Computed values

tetragonal In4NP2As [P-4m2], Pmm2 site ordering, fraction of unlike pairs = 57% by optPBE-vdW (remark: doubtful: it includes the strain energy of another functional's geometry) => E_rel (reference: Pmm2 ordering, 29% unlike pairs) -3.918 meV per atom